formula, system, theory, remark, adsorption free energy in the harmonic approximation at 200 °C and 10 Pa [eV], adsorption free energy in the harmonic approximation at 300 °C and 10 Pa [eV], adsorption free energy in the harmonic approximation at 400 °C and 10 Pa [eV]
SiBr₃I adsorbed on Si-terminated t-WSi₂(112), -, optB88-vdW//rev-vdW-DF2, the same calculation in rev-vdW-DF2 missed its lab check on binding energies; an adsorbate has partly split, 0.04, 0.29, 0.53
adsorbed Al(CH₃)Cl₂ on Al-terminated Al₃Ti(110), -, rev-vdW-DF2, this method missed its lab check on binding energies, -0.47, -0.22, 0.04
adsorbed HN(CH₃)₂ on Al-terminated RuAl(100), -, rev-vdW-DF2, this method missed its lab check on binding energies, 0.16, 0.42, 0.67
NH₃(ads) on HfN(100) with Hf/N termination, -, optB88-vdW//rev-vdW-DF2, the same calculation in rev-vdW-DF2 missed its lab check on binding energies; the program warned about an electronic state, -0.02, 0.19, 0.40
HI adsorbed on Si-terminated TaSi2(10-12), -, r²SCAN+rVV10//rev-vdW-DF2, the same calculation in rev-vdW-DF2 missed its lab check on binding energies, 0.71, 0.93, 1.14
Al(N(CH3)2)2(acac) adsorbed on Al/Sc-terminated Al3Sc(111), acac: acetylacetonate, optB88-vdW//rev-vdW-DF2, the same calculation in rev-vdW-DF2 missed its lab check on binding energies, -0.55, -0.21, 0.12
MoBr₄ on Mo(110), -, optB88-vdW//rev-vdW-DF2, "the same calculation in rev-vdW-DF2 missed its lab check on binding energies; some starts fell apart, so it may be short-lived", -4.79, -4.50, -4.22
SiCl3N(CH3)2 adsorbed on Si-terminated tetragonal MoSi2(112), -, r²SCAN+rVV10//rev-vdW-DF2, the same calculation in rev-vdW-DF2 missed its lab check on binding energies, 0.41, 0.70, 0.99
AlI3 adsorbed on Al-terminated θ-CuAl2(001), -, optB88-vdW//rev-vdW-DF2, "the same calculation in rev-vdW-DF2 missed its lab check on binding energies; some starts fell apart, so it may be short-lived", -0.94, -0.67, -0.41
NO on Ir(211), -, RPBE//rev-vdW-DF2, the same calculation in rev-vdW-DF2 missed its lab check on binding energies, -1.33, -1.09, -0.86
cyclo[CH2CH2CH2CH2CH2] adsorbed on Si-terminated ZrSi2(021) (axes c < a < b), -, optB88-vdW//rev-vdW-DF2, the same calculation in rev-vdW-DF2 missed its lab check on binding energies, 0.66, 0.89, 1.12
CH3CH2CH3 adsorbed on Rh(211), -, optB88-vdW//rev-vdW-DF2, the same calculation in rev-vdW-DF2 missed its lab check on binding energies, 0.56, 0.79, 1.02
Si(CH₃)₃(N(C(CH₃)(NCH₃))(CH₃)) on Ru(0001), -, rev-vdW-DF2, this method missed its lab check on binding energies, -0.38, -0.02, 0.33
SiH₃F on W(110), -, RPBE//rev-vdW-DF2, the same calculation in rev-vdW-DF2 missed its lab check on binding energies, -0.93, -0.68, -0.42
atomic I adsorbed on Cu(111), -, rev-vdW-DF2, this method missed its lab check on binding energies, -1.87, -1.67, -1.47
NiCp2 adsorbed on Ni-terminated δ-Ni2Si(100) (axes b < a < c), -, r²SCAN+rVV10//rev-vdW-DF2, the same calculation in rev-vdW-DF2 missed its lab check on binding energies, -0.22, 0.06, 0.34
adsorbed SiH₄ on Si-terminated CoSi₂(111), -, rev-vdW-DF2, "this method missed its lab check on binding energies; an adsorbed state has a lower form, perhaps behind a barrier", 0.72, 0.90, 1.07
Al(CH₃CH(CH₂)CH₃)F₂ adsorbate on a γ-TiAl(110) slab with a terminating Al layer, -, optB88-vdW//rev-vdW-DF2, the same calculation in rev-vdW-DF2 missed its lab check on binding energies, -0.71, -0.43, -0.15
TaCp(CO)4 adsorbed on Al-terminated Al3Ta(110), -, optB88-vdW//rev-vdW-DF2, the same calculation in rev-vdW-DF2 missed its lab check on binding energies, 0.53, 0.83, 1.13
Al(CH3CH(CH2)CH3)2(CH2CHCH2) adsorbed on Al/Rh-terminated RhAl(110), -, RPBE//rev-vdW-DF2, the same calculation in rev-vdW-DF2 missed its lab check on binding energies; a bond is so stretched that an adsorbate may be little more than its pieces, 0.66, 0.97, 1.27
SiHCl₃(ads) on NiSi(111) with Ni/Si termination, -, optB88-vdW//rev-vdW-DF2, the same calculation in rev-vdW-DF2 missed its lab check on binding energies, 0.69, 0.92, 1.15
adsorbed H₂ on Si-terminated Mo₃Si(110), -, optB88-vdW//rev-vdW-DF2, the same calculation in rev-vdW-DF2 missed its lab check on binding energies, 0.70, 0.90, 1.10
C₂H₆ on the Si-terminated IrSi(011) surface (axes b < a < c), -, optB88-vdW//rev-vdW-DF2, the same calculation in rev-vdW-DF2 missed its lab check on binding energies, 0.64, 0.82, 1.01
CO₂(ads) on IrAl(110) with Al/Ir termination, -, optB88-vdW//rev-vdW-DF2, the same calculation in rev-vdW-DF2 missed its lab check on binding energies, 0.67, 0.93, 1.18